DFT results

Cu (111), bare, reaction Hf(NMe2)4 → Hf(NMe2)3* + NMe2* (Hf(NMe2)4 = tetrakis(dimethylamido)hafnium) at a full inhibitor layer of 1,3-diisopropylimidazol-2-ylidene (bound by IiPr → IiPr*; 1.3 per nm²), surface cell area 1.48 nm²
functional: rev-vdW-DF2//r2SCAN+rVV10
remark: not checked against measurements; an unconfirmed saddle; the inhibitors move aside, over an unknown barrier
energy of the transition state with respect to the separated reactants: 2.08 eV
surface reaction barrier starting from the adsorbed state: 2.81 eV

a-HfO₂ with a surface OH coverage of 6.7 per nm², reaction Hf(NMe2)4 → HfC8H24N4(H)* (in which the surface's O-H bond parts, with what it took from the surface in brackets; Hf(NMe2)4 = tetrakis(dimethylamido)hafnium) at a full inhibitor layer of (dimethylamino)dimethyl(3,3,3-trifluoropropyl)silane (bound by SiMe2(C2H4CF3)(NMe2) + H* → SiC5H10F3* + C2H7N; 1.7 per nm²), less one molecule per cell,, surface cell area 1.19 nm²
functional: HSE06-D3(BJ)//r2SCAN+rVV10
remark: not checked against measurements; a product has no bond to the surface, and might desorb; one patch of a glass that a learned potential made
ΔE_rxn (separated reactants → adsorbed products): -1.41 eV

Ru (10-10), bare, inhibitor layer of (dimethylamino)trimethylsilane (bound by SiMe3(NMe2) → SiC5H14N* + ½ H2), surface cell area 0.92 nm²
functional: RPBE//r2SCAN+rVV10
remark: r2SCAN+rVV10 missed its lab check on layers' densities and losses; its electronic state is in doubt
reaction energy per newly adsorbed molecule as the surface density rises from 0 to 1.1 molecules/nm²: 0.55 eV

(101) face of α-cristobalite (SiO₂) bearing 4.9 chlorine atoms per square nanometer, reaction Cl* + MoOCl4 → MoOCl5* (bound by one of its O in the place of that Cl), surface cell area 1.63 nm²
functional: r2SCAN+rVV10
remark: this method missed its lab check on barriers
surface reaction barrier starting from the adsorbed state: 1.41 eV
energy of the transition state with respect to the separated reactants: 0.92 eV